crystal	symmetry	system	method	remark	result
zinc-blende CdTe	F-43m	(Va_Te + H_i) complex, charge +1, C2v symmetry, local vibrational mode: the highest of 3, an asymmetric Cd-H-Cd stretch	r2SCAN	-	fractional contribution of the defect's hydrogen atom to the kinetic energy of the mode 1; angular deviation from ⟨110⟩ of the motion of the hydrogen atom in the defect 0 degrees
wurtzite GaN	P63mc	Fe on Ga's site next to interstitial Be, charge +1, Cs symmetry, local vibrational mode: the 7th highest of 7, in a phonon gap	r2SCAN	-	fractional contribution to the kinetic energy of the mode from one nitrogen atom located 1.79 Å from the defect beryllium 0.36; fractional contribution of the defect's beryllium atom to the kinetic energy of the mode 0.25; kinetic energy distribution (KED) fraction for the more strongly contributing of 2 N atoms located 1.64 Å from the defect Be 0.13; fraction of the mode's kinetic energy on an N atom 1.64 Å from the defect's Be (smaller fraction of 2 such atoms) 0.12; fraction of the mode's kinetic energy on a Fe atom 2.23 Å from the defect's Be atom 0.04; polar angle θ of the displacement relative to c (defect Be) 50 degrees
rhombohedral LaAlO3	R-3c	(Mg_Al + H_i) complex, charge -2, C1 symmetry, local vibrational mode: the 2nd highest of 3	r2SCAN	may depend on the cell's size and k-points	fractional contribution of the defect's hydrogen atom to the kinetic energy of the mode 0.94; kinetic energy distribution (KED) fraction for the more strongly contributing of 2 O atoms located 2.04 Å from the defect H 0.03; fraction of the mode's kinetic energy on an O atom 2.04 Å from the defect's H (smaller fraction of 2 such atoms) 0.02; polar angle θ of the displacement relative to c (defect H) 87 degrees
α-quartz GeO2	P3121	(N_O + N_O) complex, charge +1, C1 symmetry, local vibrational mode: the 4th highest of 5, in a phonon gap	r2SCAN	-	fraction of the mode's kinetic energy on the other of the two defect N atoms 0.33; kinetic energy distribution (KED) fraction for one of the two N atoms in the defect 0.28; fractional contribution of a nearby oxygen atom to the kinetic energy of the mode (greater of 2 such contributions) 0.12; fraction of the mode's kinetic energy on a Ge atom 1.96 Å from the defect's N atom 0.02; normalised kinetic energy distribution (KED) weight of the O atom contributing less to the mode out of 2 nearby 0.02; angle between the c axis and the displacement of the other of the two N atoms in the defect 51 degrees
HfSiO4	I41/amd	P on Si's site next to a vacancy of Hf, charge -3, C2v symmetry, local vibrational mode: the 2nd highest of 2	r2SCAN	may lie within the host's longitudinal optical band	kinetic energy distribution (KED) fraction for the more strongly contributing of 2 O atoms located 1.50 Å from the defect P 0.32; fraction of the mode's kinetic energy on an O atom 1.50 Å from the defect's P (smaller fraction of 2 such atoms) 0.31; fractional contribution of the defect's phosphorus atom to the kinetic energy of the mode 0.20
zinc-blende InP	F-43m	Mg on In's site next to interstitial H, charge 0, C3v symmetry, local vibrational mode: the 8th highest of 8, 2-fold degenerate, in a phonon gap	r2SCAN	the cell may be too small	fractional contribution of the defect's magnesium atom to the kinetic energy of the mode 0.21; fraction of the mode's kinetic energy on a P atom 2.46 Å from the defect's Mg atom (largest fraction among 3 such atoms) 0.07; squared amplitude of the normalized mass-weighted eigenvector on a P atom 2.46 Å from the defect Mg, 2nd largest of 3 such values 0.06; fraction of the mode's kinetic energy on a P atom 2.46 Å from the defect's Mg atom (3rd largest fraction among 3 such atoms) 0.06; normalized kinetic energy distribution (KED) weight of the In atom contributing most to the mode out of 6 nearby 0.06; fraction of the mode's kinetic energy on a nearby In atom (2nd largest contribution among 6 such atoms) 0.06
wurtzite AlN	P63mc	Y on Al's site next to interstitial H, charge +1, Cs symmetry, local vibrational mode: the 4th highest of 4, mostly of atoms other than the defect's H, in a phonon gap	r2SCAN	-	fractional contribution to the kinetic energy of the mode from one nitrogen atom located 1.02 Å from the defect hydrogen 0.47; mode KE fraction on one nearby Y 0.03; fractional contribution of the defect's hydrogen atom to the kinetic energy of the mode 0.03; mode KE fraction on one nearby N 0.03
cubic BN	-	(C_N + Va_N) complex, charge +1, Cs symmetry, local vibrational mode: the only one, mainly a stretch of B-C	r2SCAN	may lie within the host's longitudinal optical band	fractional contribution of the defect's carbon atom to the kinetic energy of the mode 0.42; fraction of the mode's kinetic energy on a B atom 1.49 Å from the defect's C atom 0.37; fraction of the mode's kinetic energy on a B atom 1.55 Å from the defect's C atom 0.02; angular deviation from ⟨111⟩ of the motion of the carbon atom in the defect 25 degrees